Computed values

WC-type niobium(III) nitride, dilute Sb impurity; r²SCAN; heat of solution of antimony on the nitrogen sublattice 7.80 eV; E_sol(Sb_N) at the solubility limit 8.03 eV; misfit volume of substitutional antimony on the nitrogen sublattice 21.6 Å^3